DFT results

- monoclinic Li₁₀Au₃Zn₄GaAl₂As₁₀ (No. 5): HSE06, with r2SCAN's spin-orbit correction theoretical bandgap of the photodiode absorber 0.90 eV
- CdGeSe3 (C2221), wavelength: 470, thickness: 500, diameter: 20, bias: 1.2, gap: HSE06, bands: semilocal: HSE06, with r2SCAN's spin-orbit correction theoretical bandgap of the photodiode absorber 2.29 eV
- rhombohedral germanium selenide, wavelength: 1800, thickness: 2500, diameter: 30, bias: 5, gap: HSE06, bands: semilocal: HSE06, with r2SCAN's spin-orbit correction theoretical bandgap of the photodiode absorber 0.60 eV
- alpha-P3N5 (C2/c), wavelength: 248, thickness: 2000, diameter: 50, bias: 3, gap: HSE06, bands: semilocal, shift: -0.42: HSE06, with a shift set by hand (remark: with an input set by hand) theoretical bandgap of the photodiode absorber 4.64 eV